Computed values

## tetragonal ordered Sc0.5Al0.5N (P4/mmm, #123)
r²SCAN results
calculated electronic band gap: 1.11 eV

## trigonal AlGa2InO6 (P-3m1, #164)
MACE-MPA-0 (machine-learned potential) results
V/N: 11.0 Å³ per atom

## cubic RuSeTe (P213, #198)
GGA-PBE results
max. Γ phonon freq. (computed cell): 244.0 cm-1
mixing enthalpy with respect to Pa-3 RuTe2 and Pa-3 RuSe2: 9.880 meV per atom

## trigonal CSi3 (P3m1, #156), neutral interstitial C (C_i), 36-site supercell
r²SCAN results
electronic density of states near the Fermi level (within about 0.4 eV): 0.180 states/eV per atom

## cubic Co2GeMn (Fm-3m, #225)
TPSS results
electronic density of states near the Fermi level (within about 0.4 eV): 0.328 states/eV per atom
spin polarisation of the electronic states near the Fermi level: 86.82 %
largest local magnetic moment (spin contribution): 3.030 μ_B
lab value: ordered moment = 3.61 μB (for Mn, spin moment, neutron scattering)

## monoclinic CdSeSn2Te2(010) slab (P21/m, #11), 8.8 Å thin film
MACE-MPA-0 (machine-learned potential) results
γ_surf: 0.11 J/m²

## orthorhombic ordered Ta0.75Nb0.25(010) slab (Cmmm, #65), 4.7 Å thin film
GGA-PBEsol results
vacuum work function: 4.62 eV

## tetragonal AuCo (P4/mmm, #123)
r²SCAN results
electronic density of states near the Fermi level (within about 0.2 eV): 0.511 states/eV per atom
average v_F: 5.064 10⁵ m/s
spin polarisation of the electronic states near the Fermi level: -51.76 %
largest local magnetic moment (spin contribution): 2.118 μ_B